Simulation summary

Within r²SCAN+rVV10, NF3 on Mo(110) with one threefold-hollow O per two surface Mo atoms in a (2×1) arrangement (molecular adsorbate, areal density 0.89 nm⁻²) (remark: not checked against measurements; at best metastable, as a reacted form is lower in r2SCAN+rVV10) is found to have an adsorption energy (negative if bound) of -0.32 eV.